Computed values

formula, space group, case, method, remark, effective mass of electrons [m₀]
AgS3Sb, C2/m, -, PBE+D3(BJ), doubtful: it relaxed to a cell whose proportions differ from the given one's by over 8%, 0.14
β-GaSe, P63/mmc, "sheet, 3 layers", LDA, -, 0.13
Li2NbO6Ta, R3, -, GGA-PBEsol, doubtful, 3.06
AlGa3Li4O8, C2, -, LDA, -, 0.43
SSeTe2Zn4, P-42m, -, GGA-PBEsol, -, 0.10
Ba2TeS, P4/mmm, -, LDA, -, 0.34
Al3As6Ga2In, P1, -, r²SCAN, -, 0.10
Ge5SSe2Te2, Cm, -, GGA-PBEsol, doubtful: the gap is so narrow that the bands may be inverted, 0.12
GeP (germanium phosphide), C2/m, "atomically thin sheet, 3-layer-thick film", LDA, -, 0.35
3R-molybdenum disulfide, R3m, "atomically thin sheet, 2-layer-thick film", LDA, -, 0.44
Al6PAs5, Pm, -, mBJ, -, 0.35
Al2Ga2O8Si, C2/m, -, LDA, -, 0.38